Computed values

crystal  space group  method  m_e* [mₑ]
Pb3In2O6  I4/mmm  GGA-PBEsol  0.45
CH8N4O4Te  P-1  HSE06+D3(BJ)  0.96